Calculated properties

| Compound | Case | Theory | Remark | n/ND |
|---|---|---|---|---|
| SiGe (F-43m) with Bi on 6.25% of the Si sites (1.5×10²¹ cm⁻³) | ordered alloy, periodic array of neutral dopants, at the undoped r2SCAN lattice, no spin-orbit coupling | TASK on r2SCAN geometries | not checked against measurements | 1 |